First-principles data

| compound | symmetry | case | method | remark | result |
|---|---|---|---|---|---|
| TaN (tantalum(III) nitride) | P-6m2, #187 | Os_i diffusion | r²SCAN | not checked against measurements | barrier to migration parallel to the (001) plane 1.80 eV; upper bound on the migration barrier for three-dimensional diffusion 3.53 eV; formation energy of the highest transition state for Os migration, referenced to bulk Os 14.93 eV |
| MoN (molybdenum mononitride) | Pnma, #62 | Sc diffusion via vacancies, Mo-site substitution plus Mo vacancy, b < c < a cell convention | optB86b-vdW on r2SCAN geometries | not checked against measurements; the perfect host can distort, which makes this less sure; a structure wasn't relaxed in its final electronic state; activation energies built on it missed their lab check | barrier to migration parallel to the (100) plane 3.08 eV; upper bound on the migration barrier for three-dimensional diffusion 3.53 eV; highest transition-state energy among the impurity hops, referenced to the ground-state impurity–vacancy complex 2.18 eV |
| Pd2Si (dipalladium silicide) | P-62m, #189 | Nb_i diffusion | PBEsol on r2SCAN geometries | not checked against measurements; a lower, disordered structure isn't counted | migration barrier Em (∥ [001]) 2.52 eV; barrier to long-range 3D migration 3.44 eV; formation energy of the highest transition state for Nb migration, referenced to bulk Nb 4.02 eV |
| ZrC | Fm-3m | In migration by the vacancy mechanism, on Zr's site, paired with a vacancy of Zr | RPBE on r2SCAN geometries | not checked against measurements; a lower path may be missing; activation energies built on it missed their lab check | barrier to long-range 3D migration 4.92 eV; highest transition-state energy among the impurity hops, referenced to the ground-state impurity–vacancy complex 4.77 eV |